Computed values

Q: What does HISS give for C_O point defect close to the interface of amorphous Al$_2$O$_3$ on amorphous InGaZnO$_4$ (1.2 Å into the a-InGaZnO$_4$ from interface 1) (remark: one site in one model; one charge is only metastable; the glass itself may hold the carrier; includes a wider rearrangement of the stack; the same calculation in HSE06 missed its lab check)?
A: The (+4/+3) charge transition level above the VBM of amorphous InGaZnO$_4$ is 4.54 eV and the (+4/0) charge transition level above the VBM of amorphous InGaZnO$_4$ is 3.59 eV.

Q: What does HISS give for V_O+NH near the interface of amorphous SiO$_2$ on amorphous InGaZnO$_4$ (0.8 Å into the a-InGaZnO$_4$ from interface 1) (remark: one site in one model; a metastable level in HSE06; the same calculation in HSE06 missed its lab check)?
A: The (+1/0) charge transition level above the VBM of amorphous InGaZnO$_4$ is 1.62 eV.

Q: What does DFT (r2SCAN) give for interstitial H near the interface of amorphous HfO2 on amorphous InGaZnO4 (0.5 Å into the amorphous HfO2 from interface 1, bonded to 1 O at charge +1, bonded to 1 In + 1 Zn at charge -1) (remark: one site in one model; one charge is only metastable; the same calculation in HSE06 missed its lab check)?
A: The (+1/-1) charge transition level above the VBM of amorphous InGaZnO$_4$ is 2.90 eV.